Computed values

With r2SCAN+U, we obtain for V2MnO4 [I41/a, no. 88] a calculated band gap of 1.4 eV.

With DFT (r2SCAN), we obtain for Cr2TaO6 [P42/mnm] a formation energy of -2.6 eV/atom.

With r2SCAN+rVV10, we obtain for ScTeSe [Cmcm, no. 63] a formation energy of -1.4 eV/atom.

With DFT (r2SCAN), we obtain for defect chalcopyrite zinc thiogallate a magnetic moment of 0.0 μB/atom.

Calculations on Zn12Ca2Li5 [R-3m, no. 166] with r2SCAN+rVV10 yield an elongation of the equilibrium shape of 1, a flatness of the equilibrium shape of 1.033, a share of the equilibrium shape on its main form of face of 28 %, a mean surface energy of the equilibrium shape of 1.03 J/m², a formation energy of a 5 nm particle of -0.081 eV per atom and a sphericity of the equilibrium shape of 0.97.

Calculations on Fe2NiSe4 (20-1) [C2/m, no. 12] with DFT (r2SCAN) (remark: on (20−1), O next to Fe, H to Se) yield a barrier to splitting gaseous H2O in r2SCAN of 1.19 eV, a barrier to splitting adsorbed H2O in r2SCAN of 1.51 eV, a transition-state energy for splitting H2O in r2SCAN of 1.19 eV and an energy of H2O's fragments side by side in r2SCAN of 0.94 eV.

Calculations on Y2Zr3Ge4 [Pnma] with r2SCAN+rVV10 yield a magnetic moment of 0.2 μB/atom.

Calculations on the (112) surface of Pd5GaP [P4/mmm] with PET-MAD, on structures that it relaxed and DFT didn't (remark: on (112), next to Pd) yield a barrier to splitting gaseous CH4 by a learned potential, which relaxed the structures of 0.71 eV, a barrier to splitting adsorbed CH4 by a learned potential, which relaxed the structures of 0.90 eV, a transition-state energy for splitting CH4 by a learned potential, which relaxed the structures of 0.71 eV and an energy of CH4's fragments side by side by a learned potential, which relaxed the structures of 0.34 eV.

With DFT (r2SCAN), we obtain for CdLi2O2 [P-3m1, no. 164] a density of 5.21 g/cm³ and a cohesive energy of 3.67 eV/atom.

With the study of a defect (r2SCAN+rVV10, against HSE06's band edges), we obtain for fluorine in an interstitial position in In2AgAsS2 [I-4m2, no. 119] a defect's formation energy in mid-gap, under the growth that favours it of 1.09 eV and an interstitial's formation energy in mid-gap, from its element of -2.46 eV.

With DFT (r2SCAN), we obtain for AlAuTi2 [P4/mmm, no. 123] a formation energy of -0.5 eV/atom.

With r2SCAN+rVV10, we obtain for PbCa5Ge2 (001) [I4/mcm, no. 140] a surface energy of 1.0 J/m2.

Calculations on V2SrO5 [Pmmn, no. 59] with r2SCAN+rVV10, without spin-orbit coupling, averaged at 300 K, over all directions yield a mean hole mass of 8.00 mₑ.

Calculations on InTbGe2O7 [C2/c, no. 15] with DFT (r2SCAN) (remark: 4f moments left out) yield a magnetic moment of 0.0 μB/atom.

Calculations on Cu3BaSb2 [C2/m, no. 12] with r2SCAN+rVV10 yield a shear modulus of 20 GPa and a Young's modulus of 53 GPa.

Calculations on Cd3BeS4 [I-42m] with DFT (r2SCAN) yield an electronic permittivity by r2SCAN of 5.43.

With r2SCAN+rVV10, we obtain for Sn2CdMgP4 (100) [I-4, no. 82] an ionization potential of 5.2 eV.

Calculations on GeSiS4 [I-4] with DFT (r2SCAN) yield a formation energy of -0.6 eV/atom.

With r2SCAN+rVV10, we obtain for ZnLi6O4 [P42/nmc, no. 137] a formation energy of -2.0 eV/atom.

Calculations on Pb2RuLa5 (010) [Pbam, no. 55] with r2SCAN+rVV10 yield a surface energy of 1.0 J/m2.

Calculations on Lu3C2Sb (10-10) [P63/mmc, no. 194] with DFT (r2SCAN) yield a surface energy of 1.3 J/m2.

Calculations on HgGeS [P21/m, no. 11] with hybrid DFT (HSE06) yield a calculated band gap of 0.1 eV.

With r2SCAN+rVV10, we obtain for Ga2Ca2O5 [Ima2, no. 46] (remark: or more) a hole mass in the heaviest direction of 50 mₑ.

With DFT (r2SCAN), we obtain for Ru19Th5P12 [P-62m, no. 189] a bulk modulus of 231 GPa.